Computed values

the reaction CpH* → (Cp)* + H* on Al/Ni-terminated NiAl(110); RPBE//rev-vdW-DF2 (remark: the reactant is unbound in this method, so this means little); activation barrier from the adsorbed reactant: 0.48 eV
polar orthorhombic (Pca21) ZrO2 with Tb on 6.25% of the cation sites and compensating vacancies on 1.56% of the O sites, unstressed, disorder represented by a single Zr30Tb2O63 quasirandom cell; DFT-PBEsol (remark: not checked against measurements); Hill bulk modulus: 207 GPa; Hill shear modulus: 93 GPa
CoSi [P2_13, cubic], P-on-Co substitution (P_Co); PBEsol + defect scattering theory (remark: not checked against measurements; only the initial slope, as a whole at.% may add far less; may not be converged with the cell's size); residual resistivity in the dilute limit: 2040 μΩ cm per at.%
isolated Ta atom on a suspended pristine 1H-MoS2 monolayer; rev-vdW-DF2 on r2SCAN+rVV10 geometries (remark: not checked against measurements; a lower state that displaces an atom of the sheet isn't counted); barrier to pass through the sheet from its deepest site: 2.11 eV
a-HfO2 (6.7 OH/nm²), reaction O-H* + HfCp(NMe2)3 → O-Hf(C5H5)(NMe2)2* + HNMe2 (HfCp(NMe2)3 = (cyclopentadienyl)tris(dimethylamido)hafnium) at a full inhibitor layer of ethanethiol (bound by EtSH + OH* → C2H5S* + H2O; 3.3 per nm²), slab cell with a surface area of 1.19 nm²; optB88-vdW//r2SCAN+rVV10 (remark: not checked against measurements; a surface atom is drawn up, over an unknown barrier; one patch of a glass that a learned potential made); reaction energy (from the separated reactants to the adsorbed products): -1.37 eV; reaction energy (from the separated reactants to the separated products): -1.11 eV
gas-phase ion-pair formation e⁻ + GaMe(O2CH) → Ga(O2CH)⁺ + CH3⁻ + e⁻; ωB97M-V//ωB97X-D3(BJ) (remark: not checked against measurements); thermochemical threshold energy at 0 K: 10.30 eV
corundum (Al2O3), C in an interstitial position (C_i); DFT-HSE06 (remark: a lower state may be missing; the host's gap may be too narrow; this method missed its lab check); transition level above valence band (-1/-2): 5.43 eV; transition level below conduction band (-1/-2): 2.68 eV
Σ37 (743)[-111] symmetric tilt grain boundary in CsCl-type RhAl; RPBE (remark: not checked against measurements; may depend on the cell's size); grain boundary energy: 1.070 J/m²
[Ge(OH)3(H2O)2]⁺ in aqueous solution, TBP geometry, singlet; B3LYP-D4/C-PCM with no outer waters; bond length from Ge to hydroxide: 1.771 Å; shortest bond length from Ge to water: 2.023 Å; longest bond length from Ge to water: 2.044 Å
one Sc atom on free-standing graphene with a divacancy whose 4 rim atoms are replaced by N, where it lands; r2SCAN+rVV10 (remark: this method missed its lab check); distance from the sheet's mid-plane: 0.84 Å
bare Ru(0001), reaction Ru(dmpd)2 → C14H21Ru* + H* (by C-H scission; Ru(dmpd)2 = bis(2,4-dimethylpentadienyl)ruthenium) at a full inhibitor layer of (dimethylamino)trimethylsilane (bound by SiMe3(NMe2) → SiC5H14N* + ½ H2; 1.9 per nm²), less one molecule per cell,, 1.57 nm² cell; r2SCAN+rVV10 (remark: the inhibitors move aside, over an unknown barrier); Bader charge of the reacting Ru atom at the transition state: 0.10 e; Bader charge of the reacting C atom at the transition state: -0.31 e; Bader charge of the reacting H atom at the transition state: -0.06 e
near-surface outward diffusion of atomic H in the Al-terminated RuAl(100) slab, the most weakly bound atom of an adsorbed layer of 9.8 H atoms/nm² (7 per cell), with the others left on the surface, from its most stable site up to 2.15 Å deep to that on the surface, no tunneling; BEEF-vdW + harmonic transition-state theory on rescaled rev-vdW-DF2 geometries and vibrations (remark: not checked against measurements); log10 of the rate constant in s⁻¹ (200 °C): 11.3; log10 of the rate constant in s⁻¹ (300 °C): 11.7; log10 of the rate constant in s⁻¹ (400 °C): 11.9
HCOOH/Mo(321); r2SCAN+rVV10//rev-vdW-DF2 (remark: the same calculation in rev-vdW-DF2 missed its lab check on binding energies); harmonic free energy of adsorption at 10 Pa (200 °C): -0.77 eV; harmonic free energy of adsorption at 10 Pa (300 °C): -0.51 eV; harmonic free energy of adsorption at 10 Pa (400 °C): -0.25 eV
amorphous InGaZnO4 with an O vacancy, structure 7, 168 atoms per cell; HISS (remark: a learned potential made the glass; not checked against measurements; corrected for the glass's own relaxation); long-range migration barrier from the deepest site (charge +2): 1.75 eV
gas-phase reaction Mo(MeCp)(CO)(NO) + cyclo[NHSiH2NHSiH2] → MoH(cyclo[NSiH2NHSiH2])(MeCp)(CO)(NO), second reactant: a molecular model of a silazane ring of two Si; surface modeled: silicon nitride; ωB97X-D3(BJ); Hirshfeld charge on the Mo in the first reactant: 0.43 e
hydroxylated anatase TiO2(001), with 4.7 terminal OH per nm², after adsorbing 0.8 HCl per nm², reaction HCl(g) → HCl(surface, split or whole), 1.28 nm² cell; rev-vdW-DF2//r2SCAN+rVV10 (remark: not checked against measurements; a rebuilt layer, which a real surface needn't reach); mean reaction energy (from zero up to this coverage): -0.86 eV